Simulation summary

With r2SCAN, we obtain for the H_O defect, a single H in place of O, in a-InGaZnO₄ (charge state -1, H bonded to Zn (1.54 Å) and Ga (1.95 Å), closest O 2.40 Å away from H) (remark: a learned potential made the glass; this method's wavenumbers just missed their lab check) a highest harmonic wavenumber of H of 1900 cm-1 and a Bader charge of H of -0.42 e. Calculations on H_O in a-InGaO (In:Ga = 3:1) (In–H–In bridge in charge state +1, bonds of 1.86 and 1.91 Å, min. H···O separation 2.37 Å) with r2SCAN (remark: a learned potential made the glass; this method's wavenumbers just missed their lab check) yield a highest harmonic wavenumber of H of 1378 cm-1 and a Bader charge of H of -0.44 e. Calculations on H interstitial in 5:1:3 (In:Ga:Zn) amorphous In-Ga-Zn oxide (In–H–In bridge in charge state -1, bonds of 1.78 and 2.06 Å, min. H···O separation 2.39 Å) with r2SCAN (remark: a learned potential made the glass; this method's wavenumbers just missed their lab check) yield a highest harmonic wavenumber of H of 1711 cm-1 and a Bader charge of H of -0.44 e. Calculations on H_O in a-InZnO (In:Zn = 1:2) (defect of charge -1, H–Zn/In/In bond distances 1.78/1.86/2.33 Å, distance from H to the closest O atom 2.43 Å) with r2SCAN (remark: a learned potential made the glass; this method's wavenumbers just missed their lab check) yield a highest harmonic wavenumber of H of 1423 cm-1 and a Bader charge of H of -0.46 e. Calculations on H interstitial in 3:2:1 (In:Ga:Zn) amorphous In-Ga-Zn oxide (Zn–H–Zn bridge in charge state -1, bonds of 1.70 and 1.82 Å, min. H···O separation 2.56 Å) with r2SCAN (remark: a learned potential made the glass; this method's wavenumbers just missed their lab check) yield a highest harmonic wavenumber of H of 1443 cm-1 and a Bader charge of H of -0.46 e. Calculations on interstitial hydrogen in amorphous indium gallium oxide (In:Ga = 1:5) (H sitting 1.53 Å from the Ga it is bonded to, first O neighbour of H at 2.33 Å, defect in the -1 charge state) with r2SCAN (remark: a learned potential made the glass; this method's wavenumbers just missed their lab check) yield a highest harmonic wavenumber of H of 2065 cm-1 and a Bader charge of H of -0.36 e. With r2SCAN, we obtain for interstitial H in amorphous In-Ga-Zn oxide (In:Ga:Zn = 5:1:6) (charge -1, with H bonded to Zn at 1.60 Å, Zn at 1.71 Å, and 2.40 Å from the nearest O) (remark: a learned potential made the glass; this method's wavenumbers just missed their lab check) a highest harmonic wavenumber of H of 1665 cm-1 and a Bader charge of H of -0.40 e. With r2SCAN, we obtain for interstitial hydrogen in amorphous gallium zinc oxide (Ga:Zn = 1:5) (Zn–H–Zn bridge in charge state -1, bonds of 1.61 and 1.62 Å, min. H···O separation 2.58 Å) (remark: a learned potential made the glass; this method's wavenumbers just missed their lab check) a highest harmonic wavenumber of H of 1968 cm-1 and a Bader charge of H of -0.44 e. With r2SCAN, we obtain for interstitial hydrogen in amorphous indium silicon oxide (In:Si = 5:1) (In–H–In bridge in charge state -1, bonds of 1.91 and 1.93 Å, min. H···O separation 2.52 Å) (remark: a learned potential made the glass; this method's wavenumbers just missed their lab check) a highest harmonic wavenumber of H of 1227 cm-1 and a Bader charge of H of -0.41 e. Calculations on interstitial hydrogen in amorphous indium zinc oxide (In:Zn = 1:1) (-1 charge state, H coordinated by three Zn (1.70, 1.71, 2.13 Å) and 2.60 Å from the closest O) with r2SCAN (remark: a learned potential made the glass; this method's wavenumbers just missed their lab check) yield a highest harmonic wavenumber of H of 1340 cm-1 and a Bader charge of H of -0.44 e. Calculations on single hydrogen atom at an oxygen vacancy site in amorphous In-Ga-Zn oxide, cation ratio In:Ga:Zn = 2:1:1 (H sitting 1.74 Å from the In it is bonded to, first O neighbour of H at 2.84 Å, defect in the +1 charge state) with r2SCAN (remark: a learned potential made the glass; this method's wavenumbers just missed their lab check) yield a highest harmonic wavenumber of H of 1673 cm-1 and a Bader charge of H of -0.36 e. With r2SCAN, we obtain for interstitial hydrogen in amorphous indium gallium oxide (In:Ga = 1:1) (charge state -1, H bonded to Ga (1.71 Å) and In (1.98 Å), closest O 2.35 Å away from H) (remark: a learned potential made the glass; this method's wavenumbers just missed their lab check) a highest harmonic wavenumber of H of 1533 cm-1 and a Bader charge of H of -0.46 e.